Within DFT-PBEsol, a neutral Si-on-Ge antisite (3-fold site) in SnSi2CGe2 (space group P3m1) (under -2% of biaxial strain in the (0001) plane (on the ordered crystal's own axes), 54-atom cell) is found to have a theoretical HOMO-LUMO gap of 0.000 eV. As substituting for S (next to 3 Hf) in HfZrS2Se2 (space group P3m1) (under +2.4% of biaxial strain in the (0001) plane, 1 in 8) was studied in DFT-HSE06, where its theoretical HOMO-LUMO gap equals 0.000 eV. A neutral vacant Sb site (site 4 of 4) in As2Ga5InSb4 (space group No. 156) (36-atom supercell) was studied in DFT-PBEsol, where its theoretical HOMO-LUMO gap equals 0.000 eV. Ge-site Bi (next to 4 Si) in GeSi (space group No. 156) (1 of 16 replaced) was studied in DFT-r2SCAN, where its theoretical HOMO-LUMO gap equals 0.000 eV. Within DFT-PBE, B20 cobalt monosilicide is found to have a theoretical HOMO-LUMO gap of 0.000 eV. Within DFT-PBEsol, a neutral Si-on-Ge antisite (site 3 of 5) in Ge5Si (space group Cm) (under +1.5% of biaxial strain in the (11-20) plane ({110} on the underlying cubic axes), 24-atom cell) is found to have a theoretical HOMO-LUMO gap of 0.000 eV. A neutral Mo vacancy (next to 3 S and 3 Se) in Mo2SSe3 (space group P3m1) (24-atom cell) was studied in DFT-HSE06 (remark: doubtful: the moment doesn't fit the electron count, so bands are partly filled on this k-mesh), where its theoretical HOMO-LUMO gap equals 0.000 eV, its cell spin magnetic moment equals 1.5 μB and its largest on-site spin moment equals 0.235 μB. A neutral vacant K site in KMgP (space group No. 129) (24-atom supercell) was studied in DFT-HSE06, where its theoretical HOMO-LUMO gap equals 0.000 eV and its largest on-site spin moment equals 0.098 μB.